Computed values

A surface Ru atom (bonded to H, 6 Al and 4 Ru, and to Si of the adsorbate; 0.1 Å above the adsorbate-free surface's top heavy atom; one of 2 alike) beside reacted SiH2Cl2 (split into ClSi (on Ru), 2 × H (on Ru) and Cl (on Al and Ru)) on clean RuAl(110) surface (coverage 1.00 per nm²) was studied in RPBE ΔSCF on r2SCAN+rVV10 geometries (remark: its lab check passed, but had no case like this; its calibration, in a metal, may not carry over; other products may be lower), where its Ru 3d5/2 binding energy (referenced to the Fermi level, calibrated to one measured line) equals 279.04 eV.